TiHfMgO5 (space group Amm2) by DFT-r2SCAN (remark: doubtful) => CBM effective mass 3.05 m₀
MgSiO3(001) slab (space group C2/m), 16.7-Å-thick slab by DFT-r2SCAN => CBM depth below vacuum 2.81 eV
InAl2B3Sb5As (space group P1) by DFT-r2SCAN => mean As–neighbor distance (3 nearest neighbors) 2.297 Å
CuAu-ordered Ga2PAs, Hg_Ga, 12.5% Hg-doped by DFT-PBEsol => theoretical largest gap near E_F 0.343 eV, theoretical E_LUMO − E_HOMO 0.000 eV; vs measured: undoped GaP0.5As0.5 (alloy, F-43m): band gap 2.05 eV
Nb5TaC6 (space group P-6) by DFT-PBEsol => density of states within about 0.4 eV of the Fermi energy 0.553 states/eV per atom
Tl2PbGeTe2 (space group R3m) by PBE+D3(BJ) => theoretical VBM–CBM gap 0.00 eV
LiNiZn2 (space group Fm-3m), W substituting for Li, 12.5% W by DFT-PBEsol => density of states within about 0.4 eV of the Fermi energy 0.448 states/eV per atom
Zr4C3N (space group Pm-3m) by DFT-PBEsol => atomic volume 12.5 Å3/atom
Ti2NbCN2 (space group Immm) by DFT-PBE => density of states within about 0.4 eV of the Fermi energy 0.366 states/eV per atom
SnGeSSe (space group R3m), (11-20) surface, 6.0 Å film by DFT-PBEsol => CBM depth below vacuum 4.08 eV
GeSi4C (space group Imm2), (010) surface, 5.5 Å film by DFT-PBEsol => specific surface energy 1.40 J/m^2
Ir3Te4Se4 (space group P-1), neutral Ir_Te (site 2 of 2), 33-atom host supercell, chemical potentials taken from the elemental phases by DFT-PBEsol => defect formation enthalpy ΔH_f 2.42 eV